Al6Se5S [P3m1, #156], under biaxial strain of +1.5% in the (0001) plane by r2SCAN+D3(BJ) → hole effective mass (harmonic mean over directions) 0.515 m₀, energy difference ΔE with respect to the unstrained lattice 4.152 meV atom⁻¹, half-trace of the in-plane stress tensor (compression negative) 1.811 GPa
orthorhombic potassium aluminate, under biaxial strain of -1.6% in the (001) plane by HSE06 → calculated Eg (direct) 6.002 eV
CaPdO3 [P63/mmc], at 4 GPa by r2SCAN-L → hole effective mass (harmonic mean over directions) 2.116 m₀
barium titanate [P63/mmc, #194] by HSE06 → calculated Eg (direct) 3.273 eV; vs lab value: BaTiO3 (tetragonal, P4mm): smallest direct gap 3.05 eV (single crystal, 298 K, from k^2 extrapolation, optical absorption edge)
Pb2HfTiO6 [Fm-3m] by r2SCAN (remark: doubtful) → ⟨dNN⟩ (Hf site, 6-fold coordination) 2.062 Å
V6SnPb [Pm-3], on the lattice of V6AlSn by HSE06 → calculated E_gap 0.00 eV
PdIrLa [Imma, #74], under biaxial strain of +4.5% in the (001) plane by LDA → calculated E_gap 0.00 eV
Ge2SnSeTe2 [Immm, #71] by PBEsol → calculated E_gap 0.00 eV